DFT results

[r²SCAN+U+rVV10] CoTcCl6 [P2/m]: maximum local magnetic moment = 2.62 Bohr magnetons, saturation magnetization = 0.00 T, energy gain of the FM state over the most stable alternative spin configuration = -22 meV per magnetic atom